DFT results

Compound & Space group & System & Method & Remark & Calculated band gap [eV] \\
\hline
CdI2-type SiS$_2$ & - & - & r2SCAN+D3(BJ) & - & 1.73 \\
orthorhombic Cu$_2$GeTe$_3$ & #44 & under uniaxial strain of -0.75% in the [001] direction & GGA-PBEsol & - & 0.00 \\
monoclinic BiLu$_2$AsO$_8$ & #5 & (001)-plane biaxial strain: +1.2% & HSE12 & doubtful: the cells may differ in a second way, such as a distortion that only some of them made, so their differences needn't come from the stated change & 3.58 \\
orthorhombic ordered Mg$_{0.75}$Zn$_{0.25}$Se & #38 & (010)-plane biaxial strain: -1% & r²SCAN & - & 2.77 \\